Simulation summary

PBEsol predicts that neutral Va<sub>K</sub> (4-fold site) in K<sub>3</sub>TaO<sub>8</sub> [I-42m, no. 121] (supercell size: 24 atoms, reference: pure elements) has a formation energy of 4.00 eV.

PBEsol predicts that neutral Hg<sub>Cd</sub> in ordered Cd<sub>0.5</sub>Hg<sub>0.5</sub>Se [P-4m2, no. 115] (supercell size: 32 atoms, reference: pure elements) has a formation energy of 0.66 eV.

PET-OMat-S (machine-learned potential) gives a neutral W-on-Ru antisite (site 2 of 2) in WMoRu6 [P-6m2] (24-atom cell, from the pure elements) a formation energy of 0.52 eV.

PET-OMat-S (machine-learned potential) gives a neutral N vacancy (site 1 of 4) in GeSi2N4 [Cc] (28-atom cell, from the pure elements) a formation energy of 3.61 eV.

PBE gives a neutral In-on-Al antisite (site 1 of 2) in InGaAl2O6 [R3] (40-atom cell, from the pure elements) (remark: doubtful) a formation energy of 4.35 eV.

MACE-MPA-0 (machine-learned potential) predicts that neutral In<sub>Al</sub> (site 3 of 5) in InAl<sub>5</sub>PAs<sub>5</sub> [Cm, no. 8] (supercell size: 36 atoms, reference: pure elements) has a formation energy of 0.61 eV.

WC predicts that a neutral C-on-Si antisite (site 4 of 5) in SnSi5C6 [P3m1] (36-atom cell, from the pure elements) (remark: doubtful: it includes the strain energy of another functional's geometry) has a formation energy of 4.21 eV.

PBE gives neutral Va<sub>Si</sub> (next to 4 Mo, 5 Si and 1 W) in NbWMoSi<sub>6</sub> [I4mm, no. 107] (supercell size: 36 atoms, reference: pure elements) a formation energy of 2.97 eV.

PBE predicts that a neutral carbon vacancy defect (site 1 of 2) in monoclinic B4 C4 Hg1 Mg1 [P2/m, monoclinic] (40-atom cell, chemical potentials of the pure elements) (remark: doubtful) has a formation energy of -0.17 eV.

PBEsol gives a neutral Ta-on-Nb antisite in TaNbP2 [Imm2] (36-atom cell, from the pure elements) (remark: doubtful) a formation energy of 0.18 eV.

RPBE predicts that neutral F<sub>i</sub> in rutile TiO<sub>2</sub> (supercell of 24 atoms, under oxygen-rich conditions) (remark: doubtful: it includes the strain energy of another functional's geometry) has a formation energy of 1.80 eV.

PBEsol predicts that a neutral C vacancy (next to 1 Nb and 5 Ta) in TiTa3Nb2C3 [Cm] (27-atom cell, from the pure elements) has a formation energy of 2.87 eV.

rev-vdW-DF2 predicts that a neutral C vacancy (next to 2 Ta and 4 V) in Ta2VC3 [I4/mmm] (30-atom cell, from the pure elements) (remark: doubtful: it includes the strain energy of another functional's geometry) has a formation energy of 0.22 eV.

TPSS gives neutral Ag<sub>W</sub> (site 2 of 2) in W<sub>3</sub>Ag [P2/m, no. 10] (supercell of 24 atoms, under silver-rich conditions) (remark: doubtful: it includes the strain energy of another functional's geometry) a formation energy of 1.59 eV.

PBE gives neutral Va<sub>Sn</sub> in MgSnP<sub>2</sub> [I-42d, no. 122] (supercell size: 32 atoms, reference: pure elements) a formation energy of 5.09 eV.

LDA predicts that neutral Va<sub>Si</sub> in Si<sub>4</sub>GeC<sub>3</sub> [P-43m, no. 215] (supercell size: 32 atoms, reference: pure elements) (remark: doubtful: it includes the strain energy of another functional's geometry) has a formation energy of 1.85 eV.

PBEsol predicts that a neutral As vacancy (6-fold site) in Sc2ZrAs2Se2 [Pmmm] (28-atom cell, from the pure elements) has a formation energy of 3.34 eV.

PBE predicts that neutral La<sub>i</sub> in Chevrel-phase LaMo<sub>6</sub>S<sub>8</sub> (supercell size: 30 atoms, reference: pure elements) has a formation energy of 0.07 eV.

PBEsol predicts that a neutral Ga vacancy (site 1 of 2) in InGa2Al3N6 [P3m1] (36-atom cell, from the pure elements) has a formation energy of 7.07 eV.

PET-MAD-S 1.6+D3(BJ) (machine-learned potential) predicts that neutral Va<sub>Mo</sub> in MgH<sub>2</sub>MoO<sub>5</sub> [P-1, no. 2] (supercell size: 36 atoms, reference: pure elements) has a formation energy of 11.86 eV.

r2SCAN gives neutral Va<sub>Mg</sub> (site 1 of 2) in ordered Mg<sub>0.8</sub>Zn<sub>0.2</sub>O [R-3m, no. 166] (supercell size: 40 atoms, reference: pure elements) a formation energy of 8.42 eV.

PBE gives a neutral Ge vacancy in rutile GeO2 [P42/mnm] (48-atom cell, Ge-rich) (remark: doubtful: it includes the strain energy of another functional's geometry) a formation energy of 11.25 eV.

PBEsol gives neutral Ge<sub>C</sub> (site 1 of 2) in Ge<sub>3</sub>C [P3m1, no. 156] (supercell of 32 atoms, under germanium-rich conditions) (remark: doubtful: it includes the strain energy of another functional's geometry) a formation energy of 0.54 eV.

PBEsol gives a neutral Al vacancy (next to 8 Al, 1 Nb, 1 Ti and 2 W) in tetragonal Al12 Nb1 Ti1 W2 [#139] (32-atom cell, chemical potentials of the pure elements) a formation energy of 1.89 eV.

PET-OMAD-S (machine-learned potential) gives a neutral Cu interstitial in GaInAsSb [P3m1] (36-atom cell, from the pure elements) a formation energy of 1.04 eV.

PET-OMAD-S (machine-learned potential) gives a neutral Pt-on-Pd antisite in L10 PtPd [P4/mmm] (under -0.75% of biaxial strain in the (001) plane, 32-atom cell, Pt-rich) a formation energy of -0.08 eV.

PBEsol gives neutral Si<sub>Ge</sub> in ordered Ge<sub>0.25</sub>Si<sub>0.75</sub> [Cmcm, no. 63] (supercell of 32 atoms, under silicon-rich conditions) (remark: doubtful) a formation energy of 0.02 eV.

PBEsol predicts that neutral Va<sub>Fe</sub> (4-fold site) in Fe<sub>5</sub>ZnO<sub>8</sub> [F-43m, no. 216] (supercell size: 28 atoms, reference: pure elements) (remark: doubtful) has a formation energy of 1.91 eV.

SevenNet-l3i5+D3(BJ) (machine-learned potential) predicts that a neutral Cl vacancy (site 2 of 2) in AlCl3 [C2/m] (under +2.4% of biaxial strain in the (001) plane, 32-atom cell, Cl-rich) has a formation energy of 2.56 eV.

LDA gives neutral Va<sub>Cd</sub> in ordered Cd<sub>0.5</sub>Zn<sub>0.5</sub>Se [P-4m2, no. 115] (supercell size: 32 atoms, reference: pure elements) (remark: doubtful: it includes the strain energy of another functional's geometry) a formation energy of 3.21 eV.

PET-OMat-S (machine-learned potential) gives a neutral B interstitial in WGe2 [I4/mmm] (27-atom cell, W-rich) a formation energy of 3.01 eV.

rev-vdW-DF2 gives neutral Al<sub>Ir</sub> in Ir<sub>3</sub>Al [Pm-3m, no. 221] (supercell of 32 atoms, under iridium-rich conditions) (remark: doubtful: it includes the strain energy of another functional's geometry) a formation energy of 0.25 eV.